Simulation summary

## LiY2Pt2Pb2 (P-4m2)
r²SCAN results
volume: 22 Å³ per atom

## Sr-Co-Al compound SrCo2Al9 (P6/mmm)
r²SCAN results
density: 3.58 g/cm³
energy above competing phases: -53 meV/atom
cohesive energy: 4.03 eV/atom
states at Fermi level: 0.13 per eV per atom
observed: density = 3.49 g/cm³ (single crystal, measured density)

## manganese chromate (MnCrO4) (Cmmm)
GGA-PBE results
shear modulus: 113 GPa
Young's modulus: 290 GPa

## strontium iron sulfide SrFe2S4 (I422)
r²SCAN results
volume: 23 Å³ per atom